DFT results

At the TASK level, Cd4STe3 (P-43m) (on the lattice of Hg4STe3) shows a hole effective mass m_h* harmonically averaged over directions of 0.295 mₑ. According to mTASK, Ga5Al3Se7S (P3m1) (at 0.5 GPa) has a hole effective mass m_h* harmonically averaged over directions of 1.849 mₑ. According to r²SCAN-L, ZnPb5STe5 (P3m1) has a hole effective mass m_h* harmonically averaged over directions of 1.175 mₑ. At the DFT (LDA) level, ScSn2TaO6 (P4/mmm) (remark: doubtful) shows a hole effective mass m_h* harmonically averaged over directions of 0.410 mₑ. According to rSCAN, CH2N4 (P1) (remark: doubtful) has a hole effective mass m_h* harmonically averaged over directions of 2.378 mₑ. At the optB88-vdW level, LaSn2BiO6 (R-3) (+1.5% uniaxial strain along [11-20], other dimensions held) shows a hole effective mass m_h* harmonically averaged over directions of 1.349 mₑ. At the DFT-PBEsol level, AlLa3Mg2O8 (Amm2) (remark: doubtful) shows a hole effective mass m_h* harmonically averaged over directions of 1.899 mₑ. According to DFT-PBEsol, NaTaF6 (R-3m) (remark: doubtful) has a hole effective mass m_h* harmonically averaged over directions of 5.250 mₑ. At the DFT-PBEsol level, Mg2PbH6 (P-31m) shows a hole effective mass m_h* harmonically averaged over directions of 0.354 mₑ, a G_Hill of 19.89 GPa, an E_VRH of 51.47 GPa, a second-order elastic constant C11 of 76.32 GPa and a second-order elastic constant C12 of 32.67 GPa. At the DFT-PBEsol level, a free-standing 2D crystal of SnS2 (under an in-plane biaxial strain of -2.4%) shows a hole effective mass m_h* harmonically averaged over directions of 0.429 mₑ, a strain energy per atom of 13.96 meV/atom and an average in-plane stress (tensile positive) of -2.507 N/m. According to DFT-PBEsol, ordered Sn0.75Si0.25O2 (I-42m) (remark: doubtful) has a hole effective mass m_h* harmonically averaged over directions of 6.648 mₑ. At the rVV10 level, C20H28S4 (P-1) (remark: doubtful: the cell isn't fully relaxed) shows a hole effective mass m_h* harmonically averaged over directions of 1.564 mₑ. At the r²SCAN+D3(BJ) level, C4H12Br6O4Ta2 (P-1) (-1.5% biaxial strain in the (001) plane) (remark: doubtful) shows a hole effective mass m_h* harmonically averaged over directions of 4.457 mₑ. According to r²SCAN+D3(BJ)-ATM, Lu2ScAlO6 (C2/m) (+3% uniaxial strain along [010], other dimensions held) has a hole effective mass m_h* harmonically averaged over directions of 1.395 mₑ. According to DFT-PBEsol, ordered Mg0.8Zn0.2Se0.4Te0.6 (Cm) has a hole effective mass m_h* harmonically averaged over directions of 0.585 mₑ. According to DFT-r2SCAN, β-TaLi3O4 (C2/c) (remark: doubtful) has a hole effective mass m_h* harmonically averaged over directions of 1.870 mₑ. At the rev-vdW-DF2 level, Ga4TeSe3 (P63mc) (+1.5% uniaxial strain along [1-100], other dimensions held) (remark: doubtful: the gap is so narrow that the bands may be inverted) shows a hole effective mass m_h* harmonically averaged over directions of 0.107 mₑ. According to TPSS, KLaTi2O6 (Amm2) (remark: doubtful) has a hole effective mass m_h* harmonically averaged over directions of 1.395 mₑ. According to r²SCAN+D3(BJ), C9H4Cl3IO (P-1) (P = 3 GPa) has a hole effective mass m_h* harmonically averaged over directions of 2.137 mₑ. According to DFT-HSE06, Ac2O3 (P-3m1) (remark: doubtful) has a hole effective mass m_h* harmonically averaged over directions of 1.323 mₑ. According to DFT-PBEsol, InAl5As3P3 (P3m1) has a hole effective mass m_h* harmonically averaged over directions of 0.279 mₑ, a G_Hill of 39.36 GPa, an E_VRH of 100.6 GPa, a second-order elastic constant C11 of 135.6 GPa and a second-order elastic constant C12 of 49.21 GPa. At the TPSS level, cinnabar (HgS) (P3221) (P = 0.5 GPa) shows a hole effective mass m_h* harmonically averaged over directions of 0.870 mₑ. At the DFT-r2SCAN level, SnSr2O4 (P21/c) (+0.8% [010] uniaxial strain) (remark: doubtful) shows a hole effective mass m_h* harmonically averaged over directions of 3.517 mₑ. According to DFT-r2SCAN, BiAs3Se6 (P21/m) (+1.5% biaxial strain in (001), no Poisson relaxation) has a hole effective mass m_h* harmonically averaged over directions of 0.696 mₑ, a strain energy per atom of 2.862 meV/atom and an average in-plane normal stress (+ tensile, − compressive) of 1.153 GPa. At the LDA (VWN) level, La2GeCl2 (R-3m) shows a hole effective mass m_h* harmonically averaged over directions of 0.811 mₑ. At the DFT-r2SCAN level, 2H-TaLiS2 (P63/mmc) shows a hole effective mass m_h* harmonically averaged over directions of 0.559 mₑ. At the DFT-r2SCAN level, TlBiSeTe (P-6m2) shows a hole effective mass m_h* harmonically averaged over directions of 0.205 mₑ, a G_Hill of 17.27 GPa, an E_VRH of 44.59 GPa, a second-order elastic constant C11 of 58.58 GPa and a second-order elastic constant C12 of 26.02 GPa. At the DFT-r2SCAN level, AlLiSe2 (R3m) shows a hole effective mass m_h* harmonically averaged over directions of 0.736 mₑ. At the DFT-r2SCAN level, ScPb2TaO6 (I4/m) shows a hole effective mass m_h* harmonically averaged over directions of 0.753 mₑ and a relative energy vs. the Fm-3m polymorph of -15.21 meV/atom. According to WC, Ag4HF3 (Pm-3m) has a hole effective mass m_h* harmonically averaged over directions of 0.529 mₑ. According to vdW-DF2, As3N5 (C2/c) has a hole effective mass m_h* harmonically averaged over directions of 0.977 mₑ. At the r²SCAN+rVV10 level, CrSiO3 (Pmma) (lattice parameters set to ZnSiO3 values) shows a hole effective mass m_h* harmonically averaged over directions of 2.134 mₑ and a maximum local spin moment of 3.688 Bohr magnetons.